DFT results

compound	space group	theory	result
hexagonal TaMo3S8	P-6m2, no. 187	r²SCAN+D3(BJ)	formation energy -1.1 eV per atom
trigonal ordered Cd2Ge0.5Si0.5O4	P3m1, no. 156	PBEsol	density 5.940 g/cm³; mean distance to the nearest neighbour 1.882 Å; lattice constant a 6.448 Å; lattice constant c 5.266 Å; mean distance from the Cd site to its 6 nearest neighbours 2.333 Å